First-principles data

Crystal  Space group  System  Theory  Remark  E_surf [J/m^2]  expt.
(100)-oriented SrAuCuSi2 surface  #119  thickness t = 4.2 Å  vdW-DF3-opt2  doubtful: it includes the strain energy of another functional's geometry  1.1  -
(010)-oriented PdAg4Sn surface  #12  thickness t = 6.4 Å  HSE06 hybrid DFT  doubtful: it includes the strain energy of another functional's geometry  0.8  -
(110)-oriented gallium-III surface  -  thickness t = 14.0 Å  HSE06 hybrid DFT  doubtful: it includes the strain energy of another functional's geometry  0.5  Ga (Cmce): mean surface energy = 0.77 J/m² (293 K)
hcp Al  P63/mmc  (10-11) surface, 6.5 Å film  rev-vdW-DF2  doubtful: it includes the strain energy of another functional's geometry  0.9  Al (Fm-3m): mean surface energy = 1.14 J/m² (in ultra high vacuum or helium)
LaIr4B4  P42/n  (001) surface, 7.9 Å film  rev-vdW-DF2  doubtful: it includes the strain energy of another functional's geometry  2.3  -
(100)-oriented LaY2In surface  #119  thickness t = 4.8 Å  r²SCAN+SOC  doubtful: it includes the strain energy of another functional's geometry  0.8  -
(100)-oriented YTiIr2Al surface  #119  thickness t = 8.0 Å  SOGGA  -  1.9  -
(100)-oriented EuTiO3Cl surface  #12  thickness t = 9.3 Å  r2SCAN meta-GGA  -  1.1  -
(10-10)-oriented Ti3MoAl2 surface  #164  thickness t = 3.9 Å  EAM (force field)  -  1.4  -
(11-20)-oriented BeZnTe2 surface  #156  thickness t = 4.1 Å  HSE06 hybrid DFT  -  0.2  -
(010)-oriented K2Li2ThS4 surface  #12  thickness t = 8.2 Å  HSE06 hybrid DFT  -  0.7  -
Pt4AgCu5  P4/mmm  (101) surface, 5.4 Å film  r2SCAN meta-GGA  -  1.9  -
Ba3Cu2Si4  C2/m  (001) surface, 8.7 Å film  WC  doubtful: it includes the strain energy of another functional's geometry  0.9  -
(100)-oriented Ca2PtO4 surface  #55  thickness t = 14.3 Å  HSE06 hybrid DFT  -  2.0  -
(001)-oriented NiTi martensite surface  -  thickness t = 13.9 Å  DFT-LDA  doubtful: it includes the strain energy of another functional's geometry  2.0  -
Ba3ZnN2O  P4/mmm  (110) surface, 14.4 Å film  r2SCAN meta-GGA  -  0.4  -